Computed values

Within MACE-MPA-0 (machine-learned potential), YMn2P2 (No. 139) (remark: without LO-TO splitting) is found to have a highest-frequency Γ mode without LO–TO splitting of 311 1/cm. Within HSE, Ta7Ge (No. 200) (remark: without LO-TO splitting) is found to have a highest-frequency Γ mode without LO–TO splitting of 248 1/cm. CdInAsTe (R3m) was studied in SevenNet-0+D3(BJ) (machine-learned potential) (remark: without LO-TO splitting), where its highest-frequency Γ mode without LO–TO splitting equals 193 1/cm. Within PET-OMat-S (machine-learned potential), Pb4SSe3 (No. 65) (remark: without LO-TO splitting) is found to have a highest-frequency Γ mode without LO–TO splitting of 169 1/cm. CoNi2Zn (No. 123) was studied in PET-OMat-S (machine-learned potential) (remark: without LO-TO splitting), where its highest-frequency Γ mode without LO–TO splitting equals 270 1/cm. Within GFN1-xTB (tight binding), In3PAs2 (No. 119) (remark: without LO-TO splitting) is found to have a highest-frequency Γ mode without LO–TO splitting of 331 1/cm. CrNi5Cu2 (No. 139) was studied in GGA-PBEsol (remark: without LO-TO splitting), where its highest-frequency Γ mode without LO–TO splitting equals 297 1/cm. Within PET-MAD-S 1.6 (machine-learned potential), Sc3InGa2N6 (No. 38) (remark: without LO-TO splitting) is found to have a highest-frequency Γ mode without LO–TO splitting of 640 1/cm. Within SevenNet-l3i5 (machine-learned potential), Hf4Ru3Zn (P4/mmm) (remark: without LO-TO splitting) is found to have a highest-frequency Γ mode without LO–TO splitting of 180 1/cm. YPdP (P-6m2) was studied in GGA-PBEsol (remark: without LO-TO splitting), where its highest-frequency Γ mode without LO–TO splitting equals 328 1/cm. Ta2Ir3Co3 (No. 187) was studied in PET-OMat-S (machine-learned potential) (remark: without LO-TO splitting), where its highest-frequency Γ mode without LO–TO splitting equals 236 1/cm. Ti3Te4 (R-3) was studied in GGA-PBEsol (remark: without LO-TO splitting), where its highest-frequency Γ mode without LO–TO splitting equals 281 1/cm. RuPt (P4/mmm) was studied in r²SCAN (remark: without LO-TO splitting), where its highest-frequency Γ mode without LO–TO splitting equals 203 1/cm. CaNi2Ga (No. 194) was studied in PET-OMat-S (machine-learned potential) (remark: without LO-TO splitting), where its highest-frequency Γ mode without LO–TO splitting equals 261 1/cm. Within vdW-DF, HgMgSe2 (R3m) (on the lattice of HgMgS2) (remark: without LO-TO splitting) is found to have a highest-frequency Γ mode without LO–TO splitting of 334 1/cm. Within MACE-MPA-0 (machine-learned potential), Cr6GaGe (No. 200) (remark: without LO-TO splitting) is found to have a highest-frequency Γ mode without LO–TO splitting of 285 1/cm.